Simulation summary

Compound, Symmetry, Case, Theory, Lattice constant a [Å], Lattice constant b [Å], Lattice constant c [Å], Mean distance from the doped site to its 6 nearest neighbours [Å], Change in volume per atom [%]
BaAs2O6, "C2/c, #15", "I-on-As substitution (6-fold site), site fraction 1/8", DFT-HSE06, 7.416, 18.50, 5.099, 2.104, 5.103